MgSr2As2 (Cmc21) by r2SCAN and r2SCAN+rVV10 => index of refraction for a-polarized light 2.742, refractive index for light polarized along the b axis 2.693, refractive index n_c (E ∥ c) 2.741
W2Mg4O9 (C2/c) by r2SCAN+U => per-axis rms displacement of Mg atoms from equilibrium at 298 K 0.074 Å, per-axis rms displacement of W atoms from equilibrium at 298 K 0.057 Å, per-axis rms displacement of O atoms from equilibrium at 298 K 0.075 Å
InAuTe2 (I-42m) by HSE06+SOC => intrinsic Seebeck coefficient at 900 K -455 μV K⁻¹
Bi2BaO6 (P-31m) by r2SCAN => theoretical bandgap 1.92 eV; vs expt.: optical gap = 2.6 eV (diffuse reflectance)
Li4TiO4 (Cmcm) by r2SCAN => rms displacement of O along the a axis at 298 K 0.088 Å, root-mean-square displacement of oxygen atoms along b at 298 K 0.087 Å, r.m.s. amplitude of thermal vibration of O along the c-axis at T = 298 K 0.082 Å
GaNi2Zr2Sb (I-42d) by r2SCAN (remark: signs depend on the cell's orientation) => piezoelectric coefficient d14 -3.0 pC/N, piezoelectric coefficient d36 -2.6 pC/N
Sr5As2OSe (Cmc21), T = 300 K by r2SCAN+rVV10 => median v_g (heat carriers, highest-κ direction) 1.6 km s⁻¹, median phonon scattering time for heat-carrying modes in the direction of best heat conduction 4.7 ps
VK2Br2F4 (Fmmm) by r2SCAN+U => rms displacement of Br along the a axis at 298 K 0.122 Å, root-mean-square displacement of bromine atoms along b at 298 K 0.183 Å, r.m.s. amplitude of thermal vibration of Br along the c-axis at T = 298 K 0.183 Å, rms displacement of F along the a axis at 298 K 0.152 Å, root-mean-square displacement of fluorine atoms along b at 298 K 0.218 Å, r.m.s. amplitude of thermal vibration of F along the c-axis at T = 298 K 0.216 Å